DFT results

Crystal & Symmetry & Theory & Heat of formation [eV per atom] \\
\hline
Mg6Pd5Pt & Cmmm & r²SCAN & -0.8 \\
Ti$_3$SiN & Cmcm, no. 63 & r²SCAN & -1.3 \\
TaVSi4 & P2 & r²SCAN & -0.4 \\
Ca$_2$Pt$_3$In & R$\bar{3}$m, no. 166 & r²SCAN & -1.0 \\
MgAuZn$_2$ & Cmcm, no. 63 & r²SCAN & -0.3 \\
Cr$_3$P$_2$ & Pnma, no. 62 & r²SCAN & -0.4 \\
Li$_2$PbOsCl$_8$ & P$\bar{1}$, no. 2 & r2SCAN+rVV10 & -1.3 \\
KTiSn2Cl8 & P2/m & r2SCAN+U+rVV10 & -1.5 \\